titanium platinum nickel silicide Ti3Pt2NiSi3 in P3m1, +2% uniaxial deformation along [11-20], cell otherwise fixed; B3PW91; computed smallest direct gap: 2.214 eV